First-principles data

Rb4CeNp3S8 (R-3m, #166) by r2SCAN+rVV10 → separation of the two highest valence bands in the VBM spin channel 0.14 eV, magnitude of the VBM offset between spin channels 2.31 eV
BaSbO2I (Cmcm, #63) by r2SCAN+rVV10 → cell volume per atom 24 A^3/atom
FrHo5S8 (C2/m) by DFT-HSE06 (remark: 4f levels left out) → calculated Eg^dir 3.16 eV, calculated Eg^SOC 2.95 eV, calculated smallest direct gap including spin–orbit coupling (SOC) 3.12 eV
Mn2VBr6 (C2/m, #12) by r2SCAN+U+rVV10 → magnetic moment 0.0 μB/atom
Hf2PtAg3 (P4mm, #99) by DFT-r2SCAN → bare plasma frequency ωpl 3.19 eV, root-mean-square Fermi velocity 5.15 ×10⁵ m/s, resistivity–mean free path product (ρλ) 26.2 ×10⁻¹⁶ Ω m², minimum plasma energy ħω_p 1.89 eV, highest plasma frequency ωp in any direction 3.67 eV, ρλ along the most favorable axis 20.1 ×10⁻¹⁶ Ω m²
FeNbO4 (Pnc2) by r2SCAN+U → Fe 3d orbital occupancy per atom 5.6, band center ε_3d − E_VBM of occupied Fe states -5.68 eV, Nb 4d orbital occupancy per atom 2.5, band center ε_4d − E_VBM of occupied Nb states -4.01 eV, O 2p orbital occupancy per atom 5.0, band center ε_2p − E_VBM of occupied O states -2.69 eV
BaIn2Ge2 (I4/mmm) by DFT-r2SCAN → Fermi-level DOS projected onto Ba 5d orbitals (per eV per Ba atom) 0.19, Fermi-level DOS projected onto In 5s orbitals (per eV per In atom) 0.036, Fermi-level DOS projected onto In 5p orbitals (per eV per In atom) 0.18, Fermi-level DOS projected onto Ge 4s orbitals (per eV per Ge atom) 0.055, Fermi-level DOS projected onto Ge 4p orbitals (per eV per Ge atom) 0.39
Rb3Cr2PuSe6 (C2/m, #12) by r2SCAN+rVV10 → electron density-of-states effective mass 1.9 m_e, electron effective density of states (Nc) at 300 K 6.5e+19 cm⁻³, energy offset of the next same-spin conduction band 0.13 eV, E_CBM(opposite spin) − E_CBM 0.87 eV, valence-band hole effective mass 7.9 m_e, hole density-of-states effective mass 2.7 m_e
AgSeO4 (C2/c, #15) by DFT-r2SCAN → Ag 4d orbital occupancy per atom 9.4, band center ε_4d − E_VBM of occupied Ag states -3.09 eV, Se 4p orbital occupancy per atom 1.4, band center ε_4p − E_VBM of occupied Se states -6.36 eV, O 2p orbital occupancy per atom 4.8, band center ε_2p − E_VBM of occupied O states -3.40 eV
Ba2BeN2 (I4/mmm, #139) by DFT-HSE06 → calculated Eg^dir 1.71 eV, calculated Eg^SOC 1.69 eV
Mg3TiPt4 (P4/mmm) by DFT-r2SCAN → mean Mg Bader volume 5.2 Å^3, mean Ti Bader volume 9.4 Å^3, mean Pt Bader volume 24.8 Å^3
MgCdSe2 (R3m) by r2SCAN+rVV10 → rate of change of the band gap with pressure 54.2 meV/GPa, calculated band gap volume deformation potential -2.82 eV, calculated change in the smallest direct energy gap per unit volumetric strain -2.82 eV, B 52.1 GPa
RbAm2F8 (C2/m, #12) by DFT-r2SCAN → ΔHf -3.7 eV per atom
Ba2AuF6 (Cmce, #64) by DFT-r2SCAN → rate of change of the band gap with pressure -1.3 meV/GPa, calculated band gap volume deformation potential 0.07 eV, calculated change in the smallest direct energy gap per unit volumetric strain 1.02 eV, log-log slope of magnetic moment versus volume 0.00, B 49.7 GPa
Y2PdCu (P2_1/m, #11) by DFT-r2SCAN (remark: metallic, and in good metals electrons carry most of the heat) → Pugh's ratio B/G 3.05, vl 4.17 km/s, transverse acoustic velocity 1.99 km/s, Debye-averaged speed of sound 2.24 km/s, Debye characteristic temperature 238 K, amorphous limit of the lattice thermal conductivity 0.58 W/mK
SrZn(CO3)2 (R-3, #148) by DFT-r2SCAN → electron density-of-states effective mass 1.0 m_e, electron effective density of states (Nc) at 300 K 2.6e+19 cm⁻³, energy distance from the lowest conduction band to the next 0.78 eV, valence-band hole effective mass 3.4 m_e, hole density-of-states effective mass 7.5 m_e, effective DOS Nv (T = 300 K) 5.2e+20 cm⁻³
Sc2Mo3O12 (Pbcn) by r2SCAN shifted to the HSE06 gap → index of refraction for a-polarized light (589 nm) 1.90, refractive index at 589 nm for light polarized along b 1.91, refractive index along the c axis at 589 nm 1.90
La5Ru2Ga (I4/mcm, #140), ruthenium-99 Mössbauer spectra by DFT-r2SCAN → Ru Mössbauer isomer shift with respect to ruthenium metal 0.19 mm/s, quadrupolar coupling constant at the Ru nucleus -0.27 mm/s, electric field gradient (EFG) Vzz at ruthenium nuclei -3.51 ×10²¹ V/m², asymmetry parameter of the electric field gradient at Ru 0.20
CaZn2GaSi (I-4m2) by DFT-r2SCAN → lightness in the CIE L*a*b* color space 81, color coordinate a* 3, b* 3, chroma (C*ab) 5
Y6BiAs3Se2 (C2/m, #12) by r2SCAN+rVV10 → D(EF) 0.29 per eV per atom
Sr4As2O (P2_1/m, #11) by r2SCAN+rVV10 → hole effective mass at 4 degrees from the crystallographic c direction 0.21 m_e, effective mass of holes in the b direction 1.8 m_e, mh at 4° to the (100) plane normal 6.5 m_e
NaLiTeS3 (P2_1/m, #11) by DFT-HSE06 → calculated band gap Eg 1.4 eV
Hf3ZrCu2 (P4mm, #99) by DFT-r2SCAN → mean Hf Bader volume 18.1 Å^3, mean Zr Bader volume 17.7 Å^3, mean Cu Bader volume 19.0 Å^3
Sr3Cu2Au4 (C2/m, #12) by DFT-r2SCAN → ΔHf -0.6 eV per atom
RbBaVS4 (P21/m) by r2SCAN+rVV10 → NN V–S separation 2.13 Å, NN Ba–S separation 3.13 Å, NN Rb–S separation 3.41 Å
CoMn2V3(PO4)6 (P1) by r2SCAN+U shifted to the HSE06 gap → n (λ = 589 nm, E at 44° to b) 2.02, refractive index at 589 nm for light polarized at 48° to a 2.08, refractive index (589 nm, 11° from c) 2.24
Ni2PdPtGe2 (P4mm, #99) by DFT-r2SCAN → ρλ along the worst axis 33.0 ×10⁻¹⁶ Ω m²
Ag2GeTe4 (I-42m, #121) by r2SCAN+rVV10 → Ag 4d orbital occupancy per atom 9.8, Ag 4d-band center vs. EF (occupied states) -4.45 eV, Ge 4s orbital occupancy per atom 1.4, Ge 4s-band center vs. EF (occupied states) -9.46 eV, Ge 4p orbital occupancy per atom 2.5, Te 5s orbital occupancy per atom 1.8
Rb2Zn5P4 (Cmcm, #63) by DFT-r2SCAN → NN Zn–P separation 2.40 Å, NN Rb–P separation 3.33 Å
ZrCoRhZn (F-43m, #216) by DFT-r2SCAN → cell volume per atom 15 A^3/atom
TaNbGe (Pnma, #62) by DFT-r2SCAN → ⟨q_Bader⟩(Ta) 0.52 e, ⟨q_Bader⟩(Nb) 0.83 e, ⟨q_Bader⟩(Ge) -1.35 e
Na5TlO4 (Pbca, #61) by r2SCAN shifted to the HSE06 gap → n(0) 1.82, optical permittivity ε_opt 3.30, n(589 nm) 1.96, static electronic birefringence 0.035, birefringence (λ = 589 nm) 0.030, photon energy hν at the 1 per micron onset of direct absorption 2.56 eV